First-principles data

| Compound | Case | Theory | Remark | Mixing energy relative to isostructural BN and AlN sheets [meV per atom] |
|---|---|---|---|---|
| AlBN2 | two-dimensional (2D) nanosheet | RPBE | doubtful: it includes the strain energy of another functional's geometry | 308.5 |